First-principles data

* near-interface C_O plus H in an a-SiO2/a-InGaZnO4 stack, 1.2 Å into the a-SiO2 from interface 1: r²SCAN (remark: one site in one model; includes a wider rearrangement of the stack; an unsure charge correction; its depth differs with its charge; the passivant doesn't stay bonded at the defect; not checked against measurements) binding energy (positive if bound) relative to a free H atom (Fermi level at the VBM of amorphous InGaZnO4) 3.60 eV